## Ga₂NP (R3m, No. 160)
r²SCAN results
average volume per atom: 16 Å^3/atom

## Ag3Cu3Al2 (Pm)
GGA-PBE results
ρ: 7.923 g/cc
average nearest-neighbor distance: 2.661 Å
lattice parameter a: 4.845 Å
lattice parameter b: 4.419 Å
unit-cell edge length c: 5.564 Å
lattice parameter β (conventional cell): 91.17 degrees

## ZrNb₂N₃ (Immm, No. 71), (100) plane strained biaxially by -1.2%
BLYP results
average volume per atom: 12 Å^3/atom

## Si4Ge3C (P-43m)
LDA+SOC results
remark: doubtful
DOS within ~0.2 eV of EF: 0.059 states/eV per atom

## ZrGe3Si2N8 (Pm)
GGA-PBE results
Zr-site bond length averaged over the 4 nearest neighbours: 2.011 Å

## Cu₂PbO₂ (C2/c, No. 15)
GGA-PBE results
remark: doubtful: it includes the strain energy of another functional's geometry
ΔEf: -0.6 eV/atom

## Pt3Ga7 (Im-3m)
GGA-PBE results
average volume per atom: 18 Å^3/atom

## CoNi₇Si₄ (P3̄m1, No. 164), external pressure of 5 GPa
GGA-PBEsol results
computed band gap: 0.0 eV

## SnSi₅Ge₆ (C2, No. 5)
SevenNet-l3i5 (machine-learned potential) results
average volume per atom: 23 Å^3/atom

## delta-tungsten mononitride
optB88-vdW results
DOS within ~0.2 eV of EF: 0.533 states/eV per atom
avg. Fermi velocity vF: 6.862 10⁵ m/s

## ZrSiC₂ (P3m1, No. 156), ordering with P3m1 symmetry, 12% of pairs unlike
GGA-PBEsol results
ΔEf: -0.1 eV/atom

## Co₃Ni₄Cu₃ (P3m1, No. 156), (0001) plane strained biaxially by +2%
GGA-PBEsol results
average volume per atom: 11 Å^3/atom